Computed values

the aqueous cleavage of the Si-O bond of Si(OH)2-O in the ring Si(OH)2O(SiH2O)4 (a cluster model of SiO2) by HF2⁻ with NH4⁺, 3 further explicit waters, etchant at 1 mol/L, its parts already together, associative path by r2SCAN-D4/SMD//B3LYP-D4 (remark: this method missed its lab check) -> Gibbs energy barrier at 25 °C (largest rise from the reactants or any minimum reached first) 37.9 kJ/mol, log10 of the Eyring rate per bond in s⁻¹ (25 °C, 1 mol/L of preassociated etchant) 6.2
aqueous cleavage of the Si-H bond of Si(OH)3-H by F⁻ with NH4⁺, 3 further explicit waters, etchant at 1 mol/L, its parts already together, associative path by LC-ωPBE-D3(BJ)/SMD//B3LYP-D4 (remark: this method missed its lab check) -> Gibbs energy barrier at 25 °C (largest rise from the reactants or any minimum reached first) 82.7 kJ/mol, log10 of the Eyring rate per bond in s⁻¹ (25 °C, 1 mol/L of preassociated etchant) -1.7
Ge–H bond of the SiGe model cluster GeH(SiH<sub>3</sub>)<sub>2</sub>–H oxidized by aqueous H<sub>2</sub>O<sub>2</sub> in the presence of F⁻, 3 further explicit waters, etchant at 1 mol/L, its parts already together, one-step oxidation by ωB97M-V/SMD//B3LYP-D4 (remark: this method missed its lab check; B3LYP-D4 and ωB97M-V disagree, so the saddle may be misplaced; probably too high, as this functional overestimates saddles with a long O-O bond; ωB97M-V's barriers for Ge and SiGe are far above those from measured etch rates) -> Gibbs energy barrier at 25 °C (largest rise from the reactants or any minimum reached first) 162.2 kJ/mol, log10 of the Eyring rate per bond in s⁻¹ (25 °C, 1 mol/L of preassociated etchant) -15.6
aqueous-phase Si–N bond breaking by H<sub>3</sub>PO<sub>4</sub> in silicon nitride modeled by the SiF<sub>3</sub>-NHSi(NH<sub>2</sub>)<sub>3</sub> cluster, 3 further explicit waters, etchant at 1 mol/L, a second alternative to the lowest path found, associative path by r2SCAN-D4/SMD//B3LYP-D4 (remark: this method missed its lab check; ωB97M-V's Si-N barriers are far below those from measured etch rates) -> Gibbs energy barrier at 25 °C (largest rise from the reactants or any minimum reached first) 38.3 kJ/mol
reaction SiF<sub>3</sub>-OSiH<sub>3</sub> + CH3COOH (aq, Si-O cleavage, SiO<sub>2</sub> cluster model), 3 further explicit waters, etchant at 1 mol/L, an alternative to the lowest path found, associative path by r2SCAN-D4/SMD//B3LYP-D4 (remark: this method missed its lab check; a structure keeps a stray imaginary mode) -> Gibbs energy barrier at 25 °C (largest rise from the reactants or any minimum reached first) 49.7 kJ/mol
the aqueous cleavage of the Sn-O bond of SnF3-OSn(OH)3 (a cluster model of SnO2) by HCl, 3 further explicit waters, etchant at 1 mol/L, its parts already together, a path on which the metal first binds the new group by r2SCAN-D4/SMD//B3LYP-D4 (remark: this method missed its lab check; the metal has fewer neighbors than in many solids, so may react far more easily than its film; the metal may hold too few waters; ωB97M-V's barriers on metals are below measured ones; forms with a further bridge, which can be much lower, were left out) -> Gibbs energy barrier at 25 °C (largest rise from the reactants or any minimum reached first) 67.9 kJ/mol, log10 of the Eyring rate per bond in s⁻¹ (25 °C, 1 mol/L of preassociated etchant) 0.9
aqueous cleavage of the Si-O bond of Si(CH=CH2)(CH3)2-OSiH3 (a cluster model of a silylated oxide or low-k film) by F⁻, 3 further explicit waters, etchant at 1 mol/L, associative path by r2SCAN-D4/SMD//B3LYP-D4 (remark: this method missed its lab check) -> Gibbs energy barrier at 25 °C (largest rise from the reactants or any minimum reached first) 84.7 kJ/mol, log10 of the Eyring rate per bond in s⁻¹ (25 °C, 1 mol/L of etchant) -2.0
the aqueous cleavage of the Si-Cl bond of SiCl2(OH)-Cl by water (helped by HF), 3 further explicit waters, etchant at 1 mol/L, associative path by PBE0-D3(BJ)/SMD//B3LYP-D4 (remark: this method missed its lab check; another of the molecules may react from a side branch more easily) -> Gibbs energy barrier at 25 °C (largest rise from the reactants or any minimum reached first) 50.9 kJ/mol, log10 of the Eyring rate per bond in s⁻¹ (25 °C, 1 mol/L of etchant) 3.9
aqueous reaction of water with the SiGe model cluster GeH<sub>2</sub>(SiH<sub>3</sub>)-SiH<sub>3</sub> that breaks the Ge–Si bond, 4 further explicit waters, in pure water, an alternative to the lowest path found, direct path with no adduct by ωB97M-V/SMD//B3LYP-D4 (remark: this method missed its lab check; rough, as a constrained structure stands in for a saddle; ωB97M-V's barriers for Ge and SiGe are far above those from measured etch rates) -> Gibbs energy barrier at 25 °C (largest rise from the reactants or any minimum reached first) 201.7 kJ/mol
wet-etch step in which HF in water breaks the Zr-O bond of the ZrO<sub>2</sub> cluster model Zr(OH)<sub>2</sub>F-OZr(OH)<sub>3</sub>, 3 further explicit waters, etchant at 1 mol/L, a path on which the metal first binds the new group by LC-ωPBE-D3(BJ)/SMD//B3LYP-D4 (remark: this method missed its lab check; the metal has fewer neighbors than in many solids, so may react far more easily than its film; the metal may hold too few waters; ωB97M-V's barriers on metals are below measured ones; forms with a further bridge, which can be much lower, were left out) -> Gibbs energy barrier at 25 °C (largest rise from the reactants or any minimum reached first) 50.9 kJ/mol, log10 of the Eyring rate per bond in s⁻¹ (25 °C, 1 mol/L of etchant) 3.9
aqueous reaction of water with the InP model cluster In(OH)<sub>2</sub>(H<sub>2</sub>O)-PH<sub>2</sub> that breaks the In–P bond, 3 further explicit waters, in pure water, hydrolysis by LC-ωPBE-D3(BJ)/SMD//B3LYP-D4 (remark: this method missed its lab check; the metal has fewer neighbors than in many solids, so may react far more easily than its film; the metal may hold too few waters; ωB97M-V's barriers on metals are below measured ones) -> Gibbs energy barrier at 25 °C (largest rise from the reactants or any minimum reached first) 78.1 kJ/mol, log10 of the Eyring rate per bond in s⁻¹ (25 °C, in pure water) -0.9
the aqueous cleavage of the Si-Si bond of SiH2-Si on an edge of a ten-atom cage cut from silicon and capped with H, as on a (100) face (a cluster model of silicon) by HF2⁻ with NH4⁺, 3 further explicit waters, etchant at 1 mol/L, its parts already together, associative path by ωB97M-V/SMD//B3LYP-D4 (remark: this method missed its lab check; rough, as its top isn't a saddle; B3LYP-D4 and ωB97M-V disagree, so the saddle may be misplaced) -> Gibbs energy barrier at 25 °C (largest rise from the reactants or any minimum reached first) 100.8 kJ/mol, log10 of the Eyring rate per bond in s⁻¹ (25 °C, 1 mol/L of preassociated etchant) -4.9